Simulation summary

DFT (r2SCAN) run on amorphous InGaZnO4, O atom (neighbours Ga at 1.85 Å (which has 4 O), Zn at 2.11 Å (4 O), Zn at 2.14 Å (4 O), In at 2.17 Å (6 O)), defect-free, quenched sample 2 (remark: not checked against measurements; a learned potential made the glass) finished: initial-state ΔBE(O 1s) vs. the O mean in the defect-free film = 0.54 eV
DFT (r2SCAN) run on amorphous In2O3, O atom (bonded to 4 In; 2.69 Å from the defect) at an O vacancy (charge +2; the missing O was bonded to 4 In; nearest metals In at 2.2 Å, In at 2.4 Å, In at 2.4 Å, In at 2.7 Å and In at 4.0 Å) (remark: not checked against measurements; a learned potential made the glass; without the cell's charged background, about 0.2 eV higher per unit of positive charge; with the core hole its sign may differ) finished: initial-state ΔBE(O 1s) vs. the O mean in the defect-free film = 0.53 eV, change in the atom's initial-state O 1s binding energy on introducing the defect = 0.26 eV
DFT (r2SCAN) run on amorphous 2:1:1 indium-gallium-zinc oxide, O atom (bonded to 2 In and 1 Zn; 2.34 Å from the defect) at interstitial H (charge +1; as a hydroxyl; nearest metals Zn at 2.4 Å, Ga at 2.5 Å, In at 2.7 Å, Zn at 2.8 Å and Ga at 3.1 Å) (remark: not checked against measurements; a learned potential made the glass; without the cell's charged background, about 0.2 eV higher per unit of positive charge; with the core hole its sign may differ) finished: initial-state ΔBE(O 1s) vs. the O mean in the defect-free film = 0.03 eV, change in the atom's initial-state O 1s binding energy on introducing the defect = 0.17 eV
DFT (r2SCAN) run on amorphous In-Ga oxide (In:Ga = 1:1), O atom (bonded to 2 In and 1 Ga; 3.56 Å from the defect) at an O vacancy (charge +2; the missing O was bonded to 2 In and 1 Ga; nearest metals In at 2.2 Å, In at 2.4 Å, Ga at 2.8 Å, Ga at 3.1 Å and Ga at 3.4 Å) (remark: not checked against measurements; a learned potential made the glass; includes a lasting rearrangement of the glass; without the cell's charged background, about 0.2 eV higher per unit of positive charge; with the core hole its sign may differ) finished: initial-state ΔBE(O 1s) vs. the O mean in the defect-free film = 0.16 eV, change in the atom's initial-state O 1s binding energy on introducing the defect = 0.19 eV
DFT (r2SCAN) run on amorphous In-Ga oxide (In:Ga = 3:1), O atom (bonded to 3 In and 1 Ga; 3.62 Å from the defect) at interstitial H (charge -1; as H on metal; nearest metals In at 1.9 Å, In at 2.0 Å, In at 3.2 Å, In at 3.4 Å and In at 3.5 Å) (remark: not checked against measurements; a learned potential made the glass; usually not the lowest form at this charge; without the cell's charged background, about 0.2 eV higher per unit of positive charge; with the core hole its sign may differ) finished: initial-state ΔBE(O 1s) vs. the O mean in the defect-free film = 0.14 eV, change in the atom's initial-state O 1s binding energy on introducing the defect = -0.04 eV
DFT (r2SCAN) run on amorphous 3:1:2 indium-gallium-zinc oxide, O atom (bonded to 1 In and 3 Zn; 2.92 Å from the defect) at interstitial H (charge +1; as a hydroxyl; nearest metals Zn at 2.3 Å, Zn at 2.5 Å, Zn at 2.5 Å, In at 2.6 Å and In at 2.7 Å) (remark: not checked against measurements; a learned potential made the glass; without the cell's charged background, about 0.2 eV higher per unit of positive charge; with the core hole its sign may differ) finished: initial-state ΔBE(O 1s) vs. the O mean in the defect-free film = 0.03 eV, change in the atom's initial-state O 1s binding energy on introducing the defect = 0.04 eV
DFT (r2SCAN) run on a-InZnO (In:Zn = 5:1), O atom (bonded to 2 In and 2 Zn; 3.21 Å from the defect) at interstitial H (charge -1; as a hydroxyl; nearest metals Zn at 2.5 Å, In at 2.6 Å, In at 2.8 Å, In at 2.9 Å and In at 2.9 Å) (remark: not checked against measurements; a learned potential made the glass; it may ionize in a larger cell; metals trap two of the electrons, and in HSE06 such forms are almost never as stable as charge +1; includes a lasting rearrangement of the glass; without the cell's charged background, about 0.2 eV higher per unit of positive charge; with the core hole its sign may differ) finished: initial-state ΔBE(O 1s) vs. the O mean in the defect-free film = -0.12 eV, change in the atom's initial-state O 1s binding energy on introducing the defect = -0.18 eV
DFT (r2SCAN) run on amorphous In-Ga-Zn oxide (In:Ga:Zn = 4:2:3), O atom (bonded to 2 In and 2 Zn; 3.94 Å from the defect) at an O vacancy holding two H (charge 0; as two H on metals; the missing O was bonded to 3 In and 1 Zn; nearest metals Zn at 2.1 Å, In at 2.2 Å, In at 2.3 Å, In at 2.5 Å and Zn at 3.1 Å) (remark: not checked against measurements; a learned potential made the glass; with the core hole its sign may differ) finished: initial-state ΔBE(O 1s) vs. the O mean in the defect-free film = 0.21 eV, change in the atom's initial-state O 1s binding energy on introducing the defect = 0.11 eV